Simulation summary

| Formula | Symmetry | System | Method | Remark | Result |
|---|---|---|---|---|---|
| CsSn2Br5 | I4/mcm | -3% uniaxial strain along [110] | DFT (r2SCAN) | - | elastic strain energy 2.796 meV/atom; uniaxial tensile stress (negative in compression) -0.826 GPa |
| HfTiSi₄ | F222, #22 | biaxial ε∥ = -2.4%, (001) plane | DFT (PBEsol) | doubtful | elastic strain energy 20.23 meV/atom |
| Mo₃CrAl₂C₂ | P3m1, #156 | shear strain of +2.25% between the [1-100] and [11-20] directions | SevenNet-0 (machine-learned potential) | - | elastic strain energy 1.223 meV/atom; tangential stress 1.355 GPa |
| Ti₄GeC₂P | P-6m2, #187 | ε_[11-20] = +1%, uniaxial | PET-MAD-S 1.6 (machine-learned potential) | - | elastic strain energy 0.841 meV/atom; uniaxial tensile stress (negative in compression) 2.141 GPa |
| LaClAt2 | R3m | +3% biaxial strain in the (0001) plane | PET-MAD-S 1.6+D3(BJ) (machine-learned potential) | - | elastic strain energy 19.27 meV/atom; mean in-plane stress (negative in compression) 2.392 GPa |
| ZnTe | - | shear strain of +2.25% between the [110] and [001] directions | bond-order (force field) | - | elastic strain energy 1.142 meV/atom; tangential stress 0.592 GPa |
| Ru2AgCu5 | P3m1 | +1.5% uniaxial strain along [0001] | PET-OMat-S (machine-learned potential) | - | elastic strain energy 1.842 meV/atom; uniaxial tensile stress (negative in compression) 2.969 GPa |
| Mg₂CdGeS₄ | Cm, #8 | biaxial ε∥ = +3%, (001) plane | r²SCAN+rVV10 | - | elastic strain energy 15.29 meV/atom; mean in-plane stress (negative in compression) 4.101 GPa |